{"compound": "AlZr₃N₂", "space_group": "P6₃/mmc, No. 194", "system": "(101̄2) surface plane", "method": "DFT (r2SCAN)", "vacuum work function [eV]": 3.26}
{"compound": "Mg₂CdSe₃", "space_group": "Cc, No. 9", "system": "substitutional vanadium on the cadmium site", "method": "the study of a defect in HSE06 (with r2SCAN+rVV10's lattice and size correction)", "depth of the defect donor level from the conduction band edge (HSE06 hybrid functional) [eV]": 1.27, "deepest defect level from the nearest band edge (HSE06) [eV]": 1.27}
{"compound": "Ag2SbTe3", "space_group": "Immm", "method": "r2SCAN+rVV10", "E_f [eV/atom]": -0.07}
{"compound": "AgCd2InS4", "space_group": "I-42m", "method": "DFT (r2SCAN)", "net spin moment [μB per atom]": 0.00}
{"compound": "ordered CdSiAs₀.₅P₁.₅", "space_group": "C2, No. 5", "method": "DFT (r2SCAN)", "electronic dielectric permittivity ε_el (r2SCAN meta-GGA)": 9.98}
{"compound": "Cs₂CaTe₂", "space_group": "Ibam, No. 72", "system": "(010) surface plane", "method": "DFT (r2SCAN)", "surface energy per unit area [J/m²]": 0.13}
{"compound": "Rb₂Zn₃GeP₄", "space_group": "C222, No. 21", "method": "r2SCAN+rVV10", "ρ [g/cm3]": 4.16, "energy above the convex hull of competing phases [meV/atom]": 34, "atomisation energy per atom [eV/atom]": 2.90}
{"compound": "Cd₁₂Zn₃SnSe₁₆", "space_group": "I4̄3m, No. 217", "method": "HSEsol", "E_f [eV/atom]": -0.70}
{"compound": "Nb₃GaC₂", "space_group": "P6₃/mmc, No. 194", "method": "r2SCAN+rVV10", "ρ [g/cm3]": 7.78, "energy above the convex hull of competing phases [meV/atom]": -13, "atomisation energy per atom [eV/atom]": 7.12, "electronic density of states at the Fermi level N(E_F) [per eV per atom]": 0.24}
{"compound": "YTiGe", "space_group": "I4/mmm", "system": "no spin", "method": "r2SCAN+rVV10", "ρ [g/cm3]": 5.56, "atomisation energy per atom [eV/atom]": 5.19, "electronic density of states at the Fermi level N(E_F) [per eV per atom]": 1.445}
{"compound": "Zr₃Te₂S₄", "space_group": "P3m1, No. 156", "method": "DFT (r2SCAN)", "cell volume per atom [A^3/atom]": 26.8}
{"compound": "Y₂ZnS₄ thiospinel", "method": "hybrid DFT (HSE06)", "computed band-gap energy [eV]": 1.64}
{"compound": "La₂MgNiO₆", "space_group": "R3̄, No. 148", "method": "DFT (r2SCAN)", "E_f [eV/atom]": -2.83}
{"compound": "Pd4Au3In", "space_group": "I4/mmm", "method": "DFT (r2SCAN)", "computed band-gap energy [eV]": 0.00}
{"compound": "Hf₅Ga₃", "space_group": "P6₃/mcm, No. 193", "method": "r2SCAN+rVV10", "elongation of the equilibrium crystal shape": 1, "equilibrium crystal shape (ECS) flatness": 1.12, "largest {hkl} Wulff area fraction [%]": 35.7, "mean specific surface energy of the Wulff polyhedron [J/m²]": 2.25, "formation energy E_f of 5 nm NPs [eV/atom]": -0.193, "equilibrium crystal shape (ECS) sphericity Ψ": 0.98}
{"compound": "Pd₆Se", "space_group": "Pnma, No. 62", "system": "(101) surface plane", "method": "r2SCAN+rVV10", "surface energy per unit area [J/m²]": 1.43}
{"compound": "Bi2MoO6", "space_group": "Aea2", "system": "interstitial Si", "method": "the study of a defect (r2SCAN, against HSE06's band edges, with one trapped carrier's self-interaction removed)", "E_f(defect) at E_F = (E_V + E_C)/2 for the most favorable chemical potentials [eV]": -0.19, "interstitial E_f at E_F = E_g/2 (elemental chemical potential) [eV]": -4.62}
{"compound": "Tl₂Sr₃O₆", "space_group": "Pbam, No. 55", "method": "DFT (r2SCAN)", "net spin moment [μB per atom]": 0.00}
{"compound": "PdV2O6", "space_group": "P-1", "method": "r2SCAN+U", "modulus of elasticity in shear [GPa]": 46, "modulus of elasticity in tension [GPa]": 116}
{"compound": "Zr₂TiO₆", "space_group": "P4₂/mnm, No. 136", "system": "neutral vacancy on the zirconium sublattice (V_Zr)", "method": "DFT (r2SCAN)", "change in net spin moment caused by a single vacancy [μB]": 0.00}
{"compound": "Fe2AlSi", "space_group": "Pm-3m", "system": "(110) surface", "method": "DFT (r2SCAN)", "surface energy per unit area [J/m²]": 1.92}
{"compound": "AgCu₂SbS₄", "space_group": "I4̄2m, No. 121", "method": "the study of doping limits (r2SCAN, against HSE06's band edges)", "E_CBM − E_pin for n-type doping [eV]": 0.03, "lowest Fermi level attainable by p-type doping, referenced to the VBM [eV]": -0.73, "doping limit (lesser of n-type and p-type) [eV]": -0.73}
{"compound": "ordered Zr₀.₅Ti₀.₅", "space_group": "Pmma, No. 51", "method": "DFT (r2SCAN)", "computed band-gap energy [eV]": 0.00}
{"compound": "ScNiB₄", "space_group": "Pbam, No. 55", "system": "(211) surface plane, spin-paired calculation", "method": "DFT (r2SCAN)", "surface energy per unit area [J/m²]": 2.00}
{"compound": "Ta₄NbW₄", "space_group": "I4/mmm, No. 139", "system": "(301) surface plane", "method": "DFT (r2SCAN)", "surface energy per unit area [J/m²]": 2.93}
{"compound": "actinium trihydride", "space_group": "Fm3̄m, No. 225", "system": "(111) surface plane, atoms: as cut, against: InP", "method": "band alignment in G0W0 (on r2SCAN's bands)", "ionization energy (G0W0) [eV]": 4.69, "electron affinity from one-shot GW [eV]": 2.87, "conduction-band discontinuity ΔE_C with respect to InP (one-shot GW) [eV]": 1.66, "G0W0 valence band offset (hole barrier) from InP [eV]": -1.29, "minimum carrier injection barrier from InP in G0W0 [eV]": -1.29}
{"compound": "Sc₂Mo", "space_group": "P4/nmm, No. 129", "method": "DFT (r2SCAN)", "elongation of the equilibrium crystal shape": 1, "equilibrium crystal shape (ECS) flatness": 1.5, "largest {hkl} Wulff area fraction [%]": 35, "mean specific surface energy of the Wulff polyhedron [J/m²]": 1.38, "formation energy E_f of 5 nm NPs [eV/atom]": 0.288, "equilibrium crystal shape (ECS) sphericity Ψ": 0.91}
{"compound": "CaMn₂F₆", "space_group": "P4₂/mnm, No. 136", "method": "r2SCAN+U", "net spin moment [μB per atom]": 0.00}
{"compound": "Bi₃CuNb₁₂O₃₆", "space_group": "P1, No. 1", "method": "DFT (r2SCAN)", "ρ [g/cm3]": 5.90, "energy above the convex hull of competing phases [meV/atom]": 40, "atomisation energy per atom [eV/atom]": 6.20}
{"compound": "WC-type zirconium monotelluride", "system": "(112̄0) surface plane", "method": "DFT (r2SCAN)", "surface energy per unit area [J/m²]": 1.10}
{"compound": "gadolinium disilicate", "space_group": "P2₁/c, No. 14", "method": "DFT (r2SCAN)", "modulus of elasticity in shear [GPa]": 54, "modulus of elasticity in tension [GPa]": 139}
{"compound": "Hg₄BeSe₅", "space_group": "I4̄, No. 82", "method": "G0W0 with spin-orbit coupling", "computed band-gap energy [eV]": 0.43}